Computed values

With PBEsol, we obtain for a neutral oxygen interstitial defect in tetragonal Ta5Mo (space group No. 123) (molybdenum-rich, 24 atoms/cell) an E_form of -2.95 eV.